Calculated properties

When GaAl₂PAs₂ [P3m1] (-1.2% isotropic strain within the (0001) plane) is calculated with r2SCAN, the strain energy is 3.802 meV atom⁻¹ and the ⟨σ_∥⟩ (tension positive) is -2.309 GPa.

We ran PBEsol on zinc hafnium nitride (ZnHfN₂) [P3m1] (+4.5% axial strain in the [0001] direction) and found that its strain energy is 23.53 meV atom⁻¹ and its applied uniaxial stress (σ > 0 for tension) is 14.55 GPa.

When iron monosilicide [Pm-3m] (ε_biax = +2% in the (110) plane, all other strains zero) is calculated with HSE06, the strain energy is 15.49 meV atom⁻¹ and the ⟨σ_∥⟩ (tension positive) is 11.69 GPa.

We ran PBEsol on potassium lithium thorium oxide (K₂Li₂ThO₄) [C2/m] (ε_biax = -2.25% in the (001) plane, all other strains zero) and found that its strain energy is 7.465 meV atom⁻¹ and its ⟨σ_∥⟩ (tension positive) is -3.533 GPa.

We ran PET-OMat-S (machine-learned potential) on corundum vanadium sesquioxide [R-3c] (+1% isotropic strain within the (11-20) plane) (remark: doubtful: it relaxed to a cell whose proportions differ from the given one's by over 8%) and found that its strain energy is 1.695 meV atom⁻¹ and its ⟨σ_∥⟩ (tension positive) is 2.518 GPa.

We ran r2SCAN on half-Heusler ScPdSb [F-43m] (+1.5% isotropic strain within the (001) plane) and found that its strain energy is 4.581 meV atom⁻¹ and its ⟨σ_∥⟩ (tension positive) is 2.305 GPa.

When BaHfP2O8 [C2/m] (-1.5% uniaxial strain along [001]) is calculated with r2SCAN, the strain energy is 1.001 meV atom⁻¹ and the applied uniaxial stress (σ > 0 for tension) is -1.417 GPa.

We ran r2SCAN on Sn₃Si₅GeC₃ [Cm] (-1.5% isotropic strain within the (001) plane) and found that its strain energy is 6.675 meV atom⁻¹ and its ⟨σ_∥⟩ (tension positive) is -4.010 GPa.